Crystal	Space group	Case	Theory	Calculated energy band gap [eV]
intermetallic Y3AgCd2	No. 164	-	hybrid DFT (HSE06)	0.00
C10H8N2Se2	No. 14	lattice fixed to that of C10H8N2S2	DD-r2SCANH	4.06